trigonal CaHgSn2P2 in P-3m1, metal: Ca | r2SCAN+rVV10 | reduction limit against Ca 1.09 V | capacity for Ca of the first step of reduction 99 mAh/g | oxidation limit against Ca 1.40 V | capacity for Ca of the first step of oxidation 99 mAh/g